Calculated properties

Q: What does r2SCAN give for a (1 1 0) slab of černýite (CCdTS) (terminated by Cu2S2 over CdSnS2, from the bulk band edges)?
A: The ionization potential is 5.71 eV.

Q: What does r2SCAN+rVV10 give for a (1 0 1) slab of AlGaCu2Te4 (space group I-42m, no. 121) (terminated by half a plane of Ga over Te, from the bulk band edges)?
A: The ionization potential is 5.09 eV.

Q: What does HSE06 give for a (0 1 0) slab of beta-tungstic oxide (space group Pbcn, no. 60) (terminated by O over WO, from the bulk band edges)?
A: The ionization potential is 9.13 eV.

Task: estimate the HSE06 result for a (1 0 0) slab of Al2MgTe4 (space group I-4, no. 82) (terminated by Te over half a plane of Te and MgAl2, from the bulk band edges).
Answer: ionization potential 6.69 eV

Q: What does HSE06 give for the (101) surface of In2Se2S (space group I41md) (ending in half a plane of In over 3 Se, from the bulk band edges)?
A: The ionization potential is 5.72 eV.

Task: estimate the HSE06 result for a (1 1 0) slab of SrNi2FeP3O12 (space group Imma, no. 74) (terminated by half a plane of Fe over O, from the bulk band edges).
Answer: ionization potential 7.53 eV

Task: estimate the r2SCAN+rVV10 result for a (1 1 0) slab of Cs2Te2 (space group Pbam, no. 55) (terminated by Cs over Te, from the bulk band edges).
Answer: ionization potential 2.44 eV

Q: What does r2SCAN give for the (110) surface of Mg2C (space group Fm-3m) (ending in Mg2C over Mg2C, from the bulk band edges)?
A: The ionization potential is 4.16 eV.

Task: estimate the HSE06 result for a (1 1 0) slab of L21 TiFe2Si (terminated by TiFe2Si over TiFe2Si, from the bulk band edges).
Answer: ionization potential 4.67 eV

Q: What does r2SCAN give for a (11-20) slab of Y6Sr2BaO12 (space group P-6, no. 174) (terminated by half a plane of BaSr2 over 2 O and O, from the bulk band edges)?
A: The ionization potential is 3.77 eV.

Q: What does HSE06 give for a (0001) slab of layered hexagonal MoMgN2 (terminated by half a plane of Mg over N, from the bulk band edges)?
A: The ionization potential is 2.70 eV.

Task: estimate the r2SCAN+rVV10 result for the (001) surface of Ga2SnTe (space group I-42d) (ending in half a plane of Ga over SnTe, from the bulk band edges).
Answer: ionization potential 4.43 eV

Task: estimate the r2SCAN+rVV10 result for a (11-20) slab of Sc7NiBr12 (space group R-3, no. 148) (terminated by Br over Br, Br and Sc, from the bulk band edges).
Answer: ionization potential 4.00 eV

Task: estimate the HSE06 result for a (1 0 1) slab of CsNaMoO4·2H2O (space group P212121, no. 19) (terminated by O over Cs, from the bulk band edges).
Answer: ionization potential 7.20 eV

Task: estimate the r2SCAN result for a (0 1 0) slab of Rb4B9S9 (space group P-1, no. 2) (terminated by Rb3S over S, from the bulk band edges).
Answer: ionization potential 4.79 eV

Task: estimate the r2SCAN result for a (0 1 0) slab of CuYCaS3 (space group Cmcm, no. 63) (terminated by Ca over 2 S, from the bulk band edges).
Answer: ionization potential 3.51 eV